First-principles data

compound	symmetry	method	Fe 3d orbital occupancy per atom	E_F-referenced center of mass of the occupied Fe 3d partial DOS [eV]	Ti 3d orbital occupancy per atom	E_F-referenced center of mass of the occupied Ti 3d partial DOS [eV]	Te 5s orbital occupancy per atom	E_F-referenced center of mass of the occupied Te 5s partial DOS [eV]
FeTe2Ti	Pmna, orthorhombic	r2SCAN+rVV10	6.7	-2.85	2.9	-1.86	1.8	-11.64